Simulation summary

Task: estimate the DD-PBE0 on HSE06 geometries result for a Si–Cu defect pair (Si_{Hf}–Cuᵢ) in monoclinic HfO₂ (charge +2, spin 1/2, about C1 symmetry, nucleus: Hf with 7 O at 2.08 to 2.21 Å and 1 Cu at 2.74 Å, 2.74 Å from the atom with the most spin) (remark: hardly checked against measurements for such a metal; the isotropic part lacks core polarization).
Answer: ¹⁷⁷Hf isotropic hyperfine parameter a_iso -3.64 MHz and ¹⁷⁷Hf dipolar HFC A_dip (A∥ = A_iso + 2A_dip) -0.17 MHz